Computed values

1. Rh2Pt (P-3m1): r2SCAN+SOC density of states within about 0.4 eV of the Fermi level 1.467 states/eV per atom
2. W₂GeSi₃ (P2₁/m), neutral vacant silicon site (site 1 of 3), 24-atom supercell: DFT (PBEsol) density of states within about 0.4 eV of the Fermi level 0.349 states/eV per atom